Simulation summary

Q: What does rev-vdW-DF2 give for solid Zn(C18H24N3)2 (C18H24N3 has SMILES CC(C)(C)c1cccc([N-]c2cccc(C(C)(C)C)n2)n1) (molecular crystal, space group P21, 4 formula units per primitive cell)?
A: The mean Zn-N bond length is 2.041 Å, the minimum intermolecular H–H distance is 2.05 Å, the shortest intermolecular d(C···H) is 2.65 Å and the shortest intermolecular d(N···H) is 2.61 Å.